First-principles data

When Nb<sub>4</sub>Ru (#12) is calculated with DFT (r2SCAN), the mean Bader basin volume (Nb) is 16.3 Å³ and the mean Bader basin volume (Ru) is 19.8 Å³.

We ran DFT (r2SCAN) on Zr<sub>6</sub>Fe<sub>7</sub> (#166) and found that its mean Bader basin volume (Zr) is 16.7 Å³ and its mean Bader basin volume (Fe) is 16.1 Å³.

When ScMn<sub>10</sub>Si<sub>2</sub> (#63) is calculated with DFT (r2SCAN), the mean Bader basin volume (Sc) is 11.6 Å³, the mean Bader basin volume (Mn) is 13.8 Å³ and the mean Bader basin volume (Si) is 16.7 Å³.

We ran r2SCAN+U on V<sub>3</sub>O<sub>2</sub>F<sub>6</sub> (#2) and found that its mean Bader basin volume (V) is 7.5 Å³, its mean Bader basin volume (O) is 12.7 Å³ and its mean Bader basin volume (F) is 13.3 Å³.

We ran DFT (r2SCAN) on η-Ta<sub>2</sub>N<sub>3</sub> and found that its mean Bader basin volume (Ta) is 9.6 Å³ and its mean Bader basin volume (N) is 10.1 Å³.

When Sr<sub>2</sub>Pd<sub>6</sub>Ge (#164) is calculated with DFT (r2SCAN), the mean Bader basin volume (Sr) is 16.8 Å³, the mean Bader basin volume (Pd) is 20.4 Å³ and the mean Bader basin volume (Ge) is 15.2 Å³.

When Ca8PdPt2 (Cm) is calculated with DFT (r2SCAN), the mean Bader basin volume (Ca) is 20.1 Å³, the mean Bader basin volume (Pd) is 54.7 Å³ and the mean Bader basin volume (Pt) is 58.2 Å³.

We ran DFT (r2SCAN) on AlB2-type BaGa<sub>2</sub> and found that its mean Bader basin volume (Ba) is 29.9 Å³ and its mean Bader basin volume (Ga) is 28.4 Å³.

When Ti2NiCu3 (Fddd) is calculated with DFT (r2SCAN), the mean Bader basin volume (Ti) is 10.2 Å³, the mean Bader basin volume (Ni) is 15.3 Å³ and the mean Bader basin volume (Cu) is 13.7 Å³.

When CsCr<sub>3</sub>Se<sub>3</sub> (#176) is calculated with DFT (r2SCAN), the mean Bader basin volume (Cs) is 38.7 Å³, the mean Bader basin volume (Cr) is 13.5 Å³ and the mean Bader basin volume (Se) is 34.6 Å³.

We ran DFT (r2SCAN) on ErMgAg (#189) and found that its mean Bader basin volume (Er) is 19.5 Å³, its mean Bader basin volume (Mg) is 8.8 Å³ and its mean Bader basin volume (Ag) is 40.0 Å³.

We ran DFT (r2SCAN) on Pt<sub>7</sub>InAs<sub>2</sub> (#139) and found that its mean Bader basin volume (Pt) is 18.2 Å³, its mean Bader basin volume (In) is 12.7 Å³ and its mean Bader basin volume (As) is 13.1 Å³.

We ran r2SCAN+rVV10 on ordered Cs<sub>0.5</sub>Rb<sub>0.5</sub>GdTe<sub>2</sub> (#187) and found that its mean Bader basin volume (Cs) is 39.7 Å³, its mean Bader basin volume (Rb) is 29.6 Å³, its mean Bader basin volume (Gd) is 19.1 Å³ and its mean Bader basin volume (Te) is 49.5 Å³.

We ran r2SCAN+rVV10 on La2AuInTe5 (Cmc21) and found that its mean Bader basin volume (La) is 23.6 Å³, its mean Bader basin volume (Au) is 26.1 Å³, its mean Bader basin volume (In) is 21.7 Å³ and its mean Bader basin volume (Te) is 38.5 Å³.

When Sc<sub>2</sub>PdZn (#225) is calculated with DFT (r2SCAN), the mean Bader basin volume (Sc) is 11.5 Å³, the mean Bader basin volume (Pd) is 27.7 Å³ and the mean Bader basin volume (Zn) is 22.0 Å³.

When La<sub>6</sub>Sb<sub>5</sub>Te (#12) is calculated with r2SCAN+rVV10, the mean Bader basin volume (La) is 24.5 Å³, the mean Bader basin volume (Sb) is 44.9 Å³ and the mean Bader basin volume (Te) is 43.8 Å³.

When Mg<sub>3</sub>Au<sub>8</sub> (#12) is calculated with DFT (r2SCAN), the mean Bader basin volume (Mg) is 5.6 Å³ and the mean Bader basin volume (Au) is 21.7 Å³.

When SrAg3In3 (Pmmn) is calculated with DFT (r2SCAN), the mean Bader basin volume (Sr) is 20.8 Å³, the mean Bader basin volume (Ag) is 24.0 Å³ and the mean Bader basin volume (In) is 24.5 Å³.

When Mo4Mn2Al3C3 (C2/c) is calculated with DFT (r2SCAN), the mean Bader basin volume (Mo) is 15.7 Å³, the mean Bader basin volume (Mn) is 11.6 Å³, the mean Bader basin volume (Al) is 13.1 Å³ and the mean Bader basin volume (C) is 9.3 Å³.

We ran r2SCAN+rVV10 on K<sub>3</sub>Pm<sub>3</sub>NpS<sub>8</sub> (#166) and found that its mean Bader basin volume (K) is 21.5 Å³, its mean Bader basin volume (Pm) is 18.6 Å³, its mean Bader basin volume (Np) is 19.2 Å³ and its mean Bader basin volume (S) is 34.7 Å³.

We ran DFT (r2SCAN) on Nb<sub>4</sub>ZnGeC<sub>2</sub> (#187) and found that its mean Bader basin volume (Nb) is 13.6 Å³, its mean Bader basin volume (Zn) is 19.2 Å³, its mean Bader basin volume (Ge) is 19.4 Å³ and its mean Bader basin volume (C) is 11.4 Å³.

We ran r2SCAN+U+rVV10 on C2H14F4N2O2V (P-1) and found that its mean Bader basin volume (N) is 12.2 Å³, its mean Bader basin volume (H) is 3.8 Å³, its mean Bader basin volume (V) is 7.1 Å³, its mean Bader basin volume (C) is 9.4 Å³, its mean Bader basin volume (O) is 16.4 Å³ and its mean Bader basin volume (F) is 14.3 Å³.

When C10H11NO4 (P-1) is calculated with r2SCAN+rVV10, the mean Bader basin volume (C) is 8.2 Å³, the mean Bader basin volume (H) is 5.7 Å³, the mean Bader basin volume (O) is 17.3 Å³ and the mean Bader basin volume (N) is 11.1 Å³.

We ran DFT (r2SCAN) on NiCu3 (P4/mmm) and found that its mean Bader basin volume (Ni) is 11.1 Å³ and its mean Bader basin volume (Cu) is 11.1 Å³.